Simulation summary

RPBE//r2SCAN+rVV10 predicts that the reaction MoO2Cl2 → MoOCl* + O* + Cl* (in which further bonds part too) on bare WC(0001) with W termination (surface cell area 0.88 nm²) (remark: r2SCAN+rVV10 missed its lab check on barriers; a lower path may exist; a structure isn't fully relaxed; other bonds change too) has an ETS − E(separated reactants) of -1.03 eV. rev-vdW-DF2//r2SCAN+rVV10 gives the reaction [C6H13BO2]* + Ru(tmm)(CO)3 → [C6H13BO2]Ru(tmm)(CO)2* + CO (Ru(tmm)(CO)3 = tricarbonyl(trimethylenemethane)ruthenium) at a full inhibitor layer of pinacolborane (bound by HBpin → HBpin*; 2.2 per nm²) on bare TiN(100) slab (surface cell area 1.78 nm²) (remark: not checked against measurements; a structure isn't fully relaxed; from a constrained structure, not a true saddle; other bonds change too) an ETS − E(separated reactants) of 3.69 eV and an ETS − EIS, with the adsorbed state as initial state (IS) of 4.02 eV. r2SCAN+rVV10 predicts that the reaction HfCp2Cl2 → C10H9Cl2Hf* + H* (by C-H scission; HfCp2Cl2 = dichlorobis(cyclopentadienyl)hafnium) at a full inhibitor layer of butanethiol (bound by BuSH → C4H9S* + ½ H2; 6.1 per nm²) on bare W(110) surface (surface cell area 1.48 nm²) (remark: not checked against measurements; from a constrained structure, not a true saddle; the inhibitors move aside, over an unknown barrier) has an ETS − E(separated reactants) of 6.47 eV, an ETS − EIS, with the adsorbed state as initial state (IS) of 6.85 eV and a ΔETS, inhibited minus uninhibited surface, each at its best site of 8.80 eV. rev-vdW-DF2//r2SCAN+rVV10 gives the reaction [C4H7O2]* + HfCp(NMe2)3 → NMe2* + [C4H7O2]Hf(C5H5)(NMe2)2* (HfCp(NMe2)3 = (cyclopentadienyl)tris(dimethylamido)hafnium) at a full inhibitor layer of butanoic acid (bound by nPrCOOH → C4H7O2* + ½ H2; 6.1 per nm²), less one molecule per cell, on bare Cu(111) surface (surface cell area 1.48 nm²) (remark: not checked against measurements; a structure isn't fully relaxed; a surface atom is drawn up, over an unknown barrier; from a constrained structure, not a true saddle) an ETS − E(separated reactants) of 3.48 eV and an ETS − EIS, with the adsorbed state as initial state (IS) of 4.01 eV. optB88-vdW//r2SCAN+rVV10 gives the reaction O-H* + HfCl4 → O-HfCl3* + HCl at a full inhibitor layer of FC6H4NH2 (bound by FC6H4NH2 + OH* → C6H5NF* + H2O; 3.3 per nm²) on amorphous HfO2 with 6.7×10¹⁴ OH/cm² (surface cell area 1.19 nm²) (remark: not checked against measurements; from a constrained structure, not a true saddle; one patch of a glass that a learned potential made; the top may be a constrained point on the way into the layer) an ETS − E(separated reactants) of -0.53 eV and a ΔETS, inhibited minus uninhibited surface, each at its best site of 0.96 eV. r2SCAN+rVV10 predicts that the reaction O-[C3H9Si]* + Al(iBu)3 → O-Al(iBu)2* + [C3H9Si]iBu (Al(iBu)3 = triisobutylaluminium) at a full inhibitor layer of (dimethylamino)trimethylsilane (bound by SiMe3(NMe2) + H* → SiC3H9* + C2H7N; 2.8 per nm²), less one molecule per cell, on amorphous SiO2 with 4.1×10¹⁴ OH/cm² (surface cell area 1.45 nm²) (remark: not checked against measurements; one patch of a glass that a learned potential made; the slab has a lower form) has an ETS − E(separated reactants) of 1.42 eV and an ETS − EIS, with the adsorbed state as initial state (IS) of 2.50 eV. r2SCAN+rVV10 predicts that the reaction Hf(NEtMe)4 → Hf(NEtMe)3* + NEtMe* (with further changes of bonds; Hf(NEtMe)4 = tetrakis(ethylmethylamido)hafnium) on hydroxylated (0001) face of hexagonal wurtzite ZnO with OH in bridging positions at 5.6 groups per nm² (surface cell area 1.08 nm²) (remark: this method missed its lab check on barriers; crowded by its periodic images; the polar slab has an unscreened field) has an ETS − E(separated reactants) of -2.70 eV. r2SCAN+rVV10 gives the reaction AlCl3 → AlCl2* + Cl* at a full inhibitor layer of butanethiol (bound by BuSH → C4H9S* + ½ H2; 5.9 per nm²) on bare Mo(110) surface (surface cell area 1.54 nm²) (remark: not checked against measurements; from a constrained structure, not a true saddle; the inhibitors move aside, over an unknown barrier; the top may be a constrained point on the way into the layer) an ETS − E(separated reactants) of 2.09 eV and a ΔETS, inhibited minus uninhibited surface, each at its best site of 4.78 eV. r2SCAN+rVV10 predicts that the reaction Hf(NMe2)4 → Hf(NMe2)3* + NMe2* (Hf(NMe2)4 = tetrakis(dimethylamido)hafnium) on distorted cubic TaN(100), bare (surface cell area 1.54 nm²) (remark: this method missed its lab check on barriers; a structure isn't fully relaxed; the ideal slab's distortion is peculiar to this cell) has an ETS − E(separated reactants) of -3.33 eV. rev-vdW-DF2//r2SCAN+rVV10 gives the reaction [C2H5S]* + Hf(NMe2)4 → NMe2* + [C2H5S]Hf(NMe2)3 (Hf(NMe2)4 = tetrakis(dimethylamido)hafnium) at a full inhibitor layer of diethyl disulfide (bound by Et2S2 → 2 C2H5S*; 2.5 per nm²), less one molecule per cell, on bare Ru(0001) (1.57 nm² cell) (remark: not checked against measurements; an unconfirmed saddle) an ETS − E(separated reactants) of 0.03 eV and an ETS − EIS, with the adsorbed state as initial state (IS) of 0.89 eV. r2SCAN+rVV10 predicts that the reaction Ru(EtCp)2 → C14H17Ru* + H* (by C-H scission; Ru(EtCp)2 = bis(ethylcyclopentadienyl)ruthenium) at a full inhibitor layer of aniline (bound by aniline + OH* → C6H6N* + H2O; 2.7 per nm²), less one molecule per cell, on amorphous MoO3 slab with a surface OH density of 4.1 per nm², modeling the native oxide on molybdenum (surface cell area 1.46 nm²) (remark: not checked against measurements; from a constrained structure, not a true saddle; one patch of a glass that a learned potential made) has an ETS − E(separated reactants) of 0.24 eV, an ETS − EIS, with the adsorbed state as initial state (IS) of 1.21 eV and a ΔETS, inhibited minus uninhibited surface, each at its best site of 0.19 eV. r2SCAN+rVV10 gives the reaction [C2H5O]* + MoCl5 → Cl* + [C2H5O]MoCl4* at a full inhibitor layer of ethanol (bound by EtOH → C2H5O* + H*; 5.1 per nm²), less one molecule per cell, on clean (001) surface of C54-type TiSi2 (surface cell area 1.57 nm²) (remark: not checked against measurements; from a constrained structure, not a true saddle; the slab has a lower form) an ETS − E(separated reactants) of -1.54 eV and an ETS − EIS, with the adsorbed state as initial state (IS) of 1.11 eV. rev-vdW-DF2//r2SCAN+rVV10 predicts that the reaction [C6H6N]* + WOCl4 → Cl* + [C6H6N]WOCl3 at a full inhibitor layer of aniline (bound by aniline + OH* → C6H6N* + H2O; 4.5 per nm²) on amorphous Al2O3 with 7.2×10¹⁴ OH/cm² (surface cell area 1.11 nm²) (remark: not checked against measurements; from a constrained structure, not a true saddle; one patch of a glass that a learned potential made; the constraint may raise the top; the slab has a lower form) has an ETS − E(separated reactants) of 2.03 eV and an ETS − EIS, with the adsorbed state as initial state (IS) of 2.50 eV. rev-vdW-DF2//r2SCAN+rVV10 predicts that the reaction Ru(tmm)(CO)3 → C7H5O3Ru* + H* (by C-H scission; Ru(tmm)(CO)3 = tricarbonyl(trimethylenemethane)ruthenium) on bare Rh(111) surface (surface cell area 0.99 nm²) (remark: r2SCAN+rVV10 missed its lab check on barriers; its electronic state is in doubt; other bonds change too; r2SCAN+rVV10's magnetism here may be an artefact) has an ETS − E(separated reactants) of -2.87 eV and a highest energy barrier from a minimum lying on the path itself of 0.27 eV. optB88-vdW//r2SCAN+rVV10 predicts that the reaction Co(C5H5)* + H2 → CoH(C5H5)* + H* (with that H on an atom that held the fragment) on Cu2O(100) with 5.6 bridging OH per nm² (a model of copper's native oxide), carrying the product of O-H* + CoCp2 → O-Co(C5H5)* + CpH (1.43 nm² cell) (remark: not checked against measurements; a spin crossing wasn't calculated; the precursor's own reaction is doubtful) has an ETS − E(separated reactants) of 0.47 eV. HSE06-D3(BJ)//r2SCAN+rVV10 gives the reaction [C6H5O]* + HfCl4 → Cl* + [C6H5O]HfCl3 at a full inhibitor layer of phenol (bound by phenol → C6H5O* + H*; 1.7 per nm²), less one molecule per cell, on a-Si3N4 slab terminated by NH2 (4.3 nm⁻²) and NH (4.3 nm⁻²) (surface cell area 1.16 nm²) (remark: not checked against measurements; an unconfirmed saddle; its edge-sharing tetrahedra may be unusually reactive; one patch of a glass that a learned potential made; the slab has a lower form) an ETS − E(separated reactants) of 0.11 eV and an ETS − EIS, with the adsorbed state as initial state (IS) of 2.35 eV. r2SCAN+rVV10 gives the reaction O-H* + MoF6 → O-MoF5* + HF on GaN(0001) with 0.75 ML OH + 0.25 ML H2O on the surface Ga atoms (surface cell area 1.05 nm²) (remark: this method missed its lab check on barriers; a higher saddle may lie on the way; the polar slab has an unscreened field; the slab has a lower form) an ETS − E(separated reactants) of -1.12 eV. r2SCAN+rVV10 gives the reaction MoO2Cl2 → MoO2Cl* + Cl* at a full inhibitor layer of pyridine (bound by pyridine → C5H4N* + ½ H2; 4.2 per nm²) on bare Pt(111) surface (surface cell area 1.67 nm²) (remark: not checked against measurements; from a constrained structure, not a true saddle; the inhibitors move aside, over an unknown barrier; the top may be a constrained point on the way into the layer) an ETS − E(separated reactants) of -0.48 eV and a ΔETS, inhibited minus uninhibited surface, each at its best site of 1.12 eV. optB88-vdW//r2SCAN+rVV10 gives the reaction MoO2Cl2 → MoO2Cl* + Cl* at a full inhibitor layer of butanethiol (bound by BuSH + OH* → C4H9S* + H2O; 5.8 per nm²), less one molecule per cell, on hydroxylated h-La2O3(0001) with 10.0 OH nm⁻² (surface cell area 1.20 nm²) (remark: not checked against measurements; the slab has a lower form; the surface has many forms, and lower ones may exist; the top may be a constrained point on the way into the layer; the top of the way in, as none of the reaction's own was located) an ETS − E(separated reactants) of -0.51 eV and a ΔETS, inhibited minus uninhibited surface, each at its best site of 2.32 eV. optB88-vdW//r2SCAN+rVV10 gives the reaction Hf(NMe2)4 → Hf(NMe2)3* + NMe2* (Hf(NMe2)4 = tetrakis(dimethylamido)hafnium) at a full inhibitor layer of butanethiol (bound by BuSH → C4H9S* + H*; 4.4 per nm²), less one molecule per cell, on bare NiSi(010) surface, indexed in Pnma with b as the shortest axis (surface cell area 1.13 nm²) (remark: not checked against measurements; from a constrained structure, not a true saddle; the reference layer relaxed to a lower form; the slab has a lower form) an ETS − E(separated reactants) of 2.78 eV and a ΔETS, inhibited minus uninhibited surface, each at its best site of 4.77 eV. r2SCAN+rVV10 predicts that the reaction O-[C5H13O2Si]* + MoO2Cl2 → O-MoOCl2(O[C5H13O2Si])* at a full inhibitor layer of trimethoxy(propyl)silane (bound by Si(nPr)(OMe)3 + H* → SiC5H13O2* + CH4O; 2.0 per nm²), less one molecule per cell, on amorphous WO3 with 4.1 OH/nm² (model of the native oxide on W) (surface cell area 1.46 nm²) (remark: not checked against measurements; from a constrained structure, not a true saddle; one patch of a glass that a learned potential made) has an ETS − E(separated reactants) of 0.92 eV and an ETS − EIS, with the adsorbed state as initial state (IS) of 1.82 eV. rev-vdW-DF2//r2SCAN+rVV10 gives the reaction Ru(tmm)(CO)3 → Ru(tmm)(CO)2* + CO (Ru(tmm)(CO)3 = tricarbonyl(trimethylenemethane)ruthenium) at a full inhibitor layer of butylphosphonic acid (bound by BuPO3H2 + OH* → PC4H10O3* + H2O; 3.8 per nm²), less one molecule per cell, on disordered RuO2 layer on Ru(0001), with 3.8 OH per nm² (a model of ruthenium's native oxide) (surface cell area 1.57 nm²) (remark: not checked against measurements; from a constrained structure, not a true saddle; its electronic state is in doubt; one patch of a glass that a learned potential made; the reference layer relaxed to a lower form) an ETS − E(separated reactants) of 3.45 eV, an ETS − EIS, with the adsorbed state as initial state (IS) of 3.96 eV and a ΔETS, inhibited minus uninhibited surface, each at its best site of 2.86 eV.